Ge1 Sb4 Te4 in P-3m1 by r²SCAN+rVV10 → density 6.40 g/cm³, energy above competing phases 23 meV/atom, cohesive energy 2.88 eV/atom, states at Fermi level 0.03 per eV per atom; vs experimental value: Ge1 Sb4 Te4 (trigonal): density = 6.507 g/cm³ (calculated from X-ray cell)